## CaMgSe2 [C2/m]
PBEsol results
static dielectric constant κ: 10

## Ba3SrO8 [Imm2]
r2SCAN results
static dielectric constant κ: 8

## NaAuS [Cmcm, No. 63]
PBEsol results
static dielectric constant κ: 13

## PtZnC4N4 [P42/mcm]
PBEsol results
static dielectric constant κ: 3

## Cs2LiAlCl6 [Fm-3m, No. 225]
r2SCAN results
static dielectric constant κ: 27

## CaZnMg2O4 [Pmm2, No. 25]
LDA results
static dielectric constant κ: 38

## Mg4ZnS3Se2 [R3m, No. 160], ε_biax = +1% in the (0001) plane, all other strains zero
PBEsol results
static dielectric constant κ: 8

## SrHfO3 [Cmcm, No. 63], ε_biax = +3% in the (010) plane, all other strains zero
r2SCAN results
static dielectric constant κ: 78
experimental value: unstrained SrHfO3 (Pnma): static permittivity = 31 (ceramic, at 1 MHz)